Calculations on the band of the bend of OH bonded to Si (mixed with the Si-O stretch of OH bonded to Si; one mode per cell) at the reacting site after the step O-MoCl4* + H2S → O-MoCl3(SH)* + HCl (earlier: MoCl5 binds at O-H and loses Cl as HCl) on hydroxylated (101) face of α-cristobalite SiO2 with 4.9 OH nm⁻² present as single silanols (1.6 nm² surface cell) with rev-vdW-DF2 (remark: such values missed their lab check in r2SCAN+rVV10; the product may have lower forms) yield a band position (harmonic approximation) of 971 cm^-1. With r²SCAN, we obtain for the W–vacancy complex (W_Hf–V_Hf) in monoclinic HfO2 [P21/c] (spin state with total moment 1 μB for defect charge +1 and 0 μB for defect charge 0, metastable form of the defect at charge 0) (remark: one charge is never the lowest (negative U); from an extrapolated curve; such values missed their lab check) a reorganization energy in charge state +1, from the optimized geometry of charge state 0 of 1.21 eV and a HR factor, q = +1, starting at the q = 0 geometry of 46.